Calculated properties

Q: What does PBE0@PBE give for a (11-20)-oriented surface of cesium platinum carbide Cs2PtC2 (No. 164) (film thickness 8.6 Å)?
A: The ionization energy is 3.2 eV.

Task: estimate the GGA-PBE result for a (001)-oriented surface of Mn2Ru3 intermetallic (No. 71) (film thickness 19.9 Å) (remark: not the ground state).
Answer: net magnetization 0.6 μB/atom

Q: What does LDA give for Ag substituting for Zn in LiZn3 (P63/mmc) (16.7% Ag)?
A: The electronic density of states near the Fermi level (within about 0.4 eV) is 0.250 states/eV per atom.

Q: What does GGA-PBE give for a neutral N vacancy in hafnium titanium nitride HfTiN2 (No. 187) (36-atom supercell)?
A: The electronic density of states near the Fermi level (within about 0.4 eV) is 0.329 states/eV per atom.

Q: What does PBEsol+D3(BJ) give for As3Ga2In4P3 (No. 8) (remark: doubtful: the gap is so narrow that the bands may be inverted)?
A: The conduction-band effective mass is 0.03 m_0.

Task: estimate the r²SCAN result for a neutral Ni vacancy in Fe3Co2Ni intermetallic (No. 123) (24-atom supercell).
Answer: electronic density of states near the Fermi level (within about 0.4 eV) 0.700 states/eV per atom, near-E_F spin polarization -61.37 %, total spin moment m_s of the cell 52.48 μ_B and highest spin moment of any atom 3.050 μ_B

Task: estimate the GGA-PBE result for the (11-20) surface of TaPbSe2 (P-6m2) (3.5 Å film).
Answer: WF 4.5 eV

Q: What does PET-MAD-S 1.6 (machine-learned potential) give for the (11-20) surface of Pb2SSe (R-3m) (6.4 Å film) (remark: doubtful: the cell's symmetry or starting geometry may have kept it from a lower structure)?
A: The E_surf is 0.6 J/m².

Q: What does LDA give for a freestanding sheet of CrGeTe3 (No. 148) (1L)?
A: The CBM depth below vacuum is 4.8 eV.

Q: What does r²SCAN give for a neutral Al vacancy (6-fold site) in Mg3Al2O6 (R3m) (44-atom cell)?
A: The average outward breathing displacement of the defect's nearest neighbours is 0.276 Å and the largest displacement of a host atom is 0.299 Å.

Q: What does PBE+D3(BJ) give for Bi3SbTe6 (No. 6)?
A: The average interlayer distance d is 10.04 Å.

Task: estimate the GGA-PBE result for the hafnium zirconium oxide HfZrO4 (No. 11).
Answer: unit-cell edge length a 6.376 Å, unit cell dimension b 3.606 Å, unit-cell parameter c 6.380 Å, crystal density 8.103 g/cm³, average nearest-neighbor distance ⟨d_NN⟩ 2.066 Å and ∠(a, c) of the conventional cell 111.2 degrees

Task: estimate the MACE-MPA-0 (machine-learned potential) result for the rubidium lead tin oxide Rb2Pb2Sn2O7 (No. 147).
Answer: isotropic shear modulus μ (Hill approximation) 12.59 GPa, E_VRH 33.15 GPa, elastic stiffness constant C11 57.46 GPa, elastic stiffness constant C12 23.49 GPa, elastic stiffness constant C13 17.30 GPa and elastic stiffness constant C33 43.88 GPa

Task: estimate the GGA-PBE result for Fe-site Cr in awaruite (FeNi3) (1-in-8 replacement).
Answer: electronic density of states near the Fermi level (within about 0.4 eV) 0.934 states/eV per atom, near-E_F spin polarization -40.16 %, total spin moment m_s of the cell 36.73 μ_B and highest spin moment of any atom 2.955 μ_B

Q: What does vdW-DF-C09 give for a (10-11)-oriented surface of BaTl2 intermetallic (No. 194) (film thickness 8.0 Å)?
A: The E_surf is 0.8 J/m².

Task: estimate the r2SCAN+rVV10 result for S-site Cl (site 3 of 3) in ReS3TeW (No. 11) (1-in-12 replacement).
Answer: electronic density of states near the Fermi level (within about 0.4 eV) 0.349 states/eV per atom

Q: What does GGA-PBEsol give for a (11-20)-oriented surface of calcium strontium fluoride CaSrF4 (No. 166) (film thickness 7.9 Å)?
A: The ionization energy is 6.7 eV.

Task: estimate the MACE-MPA-0 (machine-learned potential) result for a (11-20)-oriented surface of indium aluminum arsenide In2Al3As5 (No. 160) (film thickness 8.3 Å).
Answer: E_surf 0.5 J/m²

Q: What does SevenNet-0 (machine-learned potential) give for a neutral O vacancy in rutile GeO2 (supercell of 24 atoms, under oxygen-rich conditions)?
A: The E_form is 4.7 eV.

Task: estimate the LDA result for CN2NbTa2(010) (No. 38) (film thickness 9.1 Å).
Answer: average nearest-neighbor distance ⟨d_NN⟩ 2.040 Å, separation of the film's two opposite outermost atomic planes 8.118 Å and shortest interatomic contact 1.973 Å

Task: estimate the GGA-PBE result for the (010) surface of Ta2O5 (Cmmm) (6.5 Å film).
Answer: CBM depth below vacuum 3.8 eV
In experiments on Ta2O5 (phase not stated), the electron affinity is 3.3 eV.

Task: estimate the GGA-PBE result for a neutral Mo vacancy in molybdenum iridium oxide Mo3IrO8 (No. 148) (pure-element reservoirs, 24-atom supercell).
Answer: E_form 2.4 eV

Task: estimate the LDA result for the niobium molybdenum arsenide NbMoAs2 (No. 44).
Answer: unit-cell edge length a 3.328 Å, unit cell dimension b 6.723 Å, unit-cell parameter c 5.764 Å, crystal density 8.722 g/cm³, average nearest-neighbor distance ⟨d_NN⟩ 2.544 Å and shortest interatomic contact 2.543 Å

Task: estimate the GGA-PBE result for Se-site P (site 3 of 3) in a sheet of Sb4Se3Te3 (1-in-6 replacement) (remark: doubtful).
Answer: WF 5.0 eV